Computed values

galena (PbS) (Fm-3m), interstitial Fe; r²SCAN+rVV10; nearest-neighbor Fe-S distance (charge state +3): 2.29 angstrom; nearest-neighbor Fe-S distance (charge state +2): 2.30 angstrom; nearest-neighbor Fe-S distance (charge state +1): 2.26 angstrom